Computed values

At the PBEsol level, TiAu2Zn [P4/mmm, tetragonal] shows a total magnetic moment per atom of 0.19 Bohr magnetons per atom.
At the PBEsol level, Lu2SbO2 [I4/mmm] shows a K0 of 84 GPa.
According to HSEsol, CoCu3In2 [Cm, monoclinic] has a theoretical band gap of 0.00 eV.
According to v2-sregTM, Co3CuAl2 [P3m1, trigonal] (at 1.5 gigapascals) has a total magnetic moment per atom of 0.66 Bohr magnetons per atom.
According to r²SCAN+rVV10, Cr2AlC [R3m, rhombohedral] has a mean atomic volume of 10.9 Å³/atom.
At the r²SCAN+rVV10 level, CuFeBr2I2 [P1] (-1% biaxial strain in the (010) plane) shows a mean atomic volume of 30.9 Å³/atom.
According to TASK, Ga5NPAs3 [Imm2, orthorhombic] has a theoretical band gap of 0.99 eV.
At the WC level, Mg2Cu4SiGeS6Se2 [Cm, monoclinic] shows a directional harmonic mean hole mass ⟨1/mh*⟩⁻¹ of 0.489 m₀.
According to HSE06, Rb3BiAs6Se12 [P-3] (on the lattice of K3BiAs6Se12) has a theoretical band gap of 2.25 eV.
According to GFN1-xTB (tight binding), W2MoSe6 [P-6m2] (at 0.5 GPa) has a mean atomic volume of 19.5 Å³/atom.
According to HSE06, Sc6Ru3Pt2 [Immm, orthorhombic] has a formation energy of -0.93 eV per atom.
According to rSCAN, In3GaS4 [Cm, monoclinic] has a theoretical band gap of 1.24 eV.
At the r2SCAN level, V5Ga4 [I4/mmm, tetragonal] shows a DOS near EF (about ±0.2 eV) of 0.479 states/eV per atom.
At the PET-OMAD-S (machine-learned potential) level, InAlSb2 [R3m, rhombohedral] ((0001) biaxial strain, ε = +1%) shows a strain energy of 2.118 meV/atom and a half-trace of the in-plane stress tensor (compression negative) of 1.042 GPa.
According to TM, Zr3Fe2Rh [P4/mmm, tetragonal] has a DOS near EF (about ±0.2 eV) of 0.589 states/eV per atom, a spin polarization near EF of 43.80 % and a largest on-site spin moment of 0.928 Bohr magnetons.
According to rVV10, Nb2Hf2S7Te [Pm, monoclinic] (remark: without LO-TO splitting) has a highest phonon wavenumber at q = 0 (without LO–TO splitting) of 361 1/cm.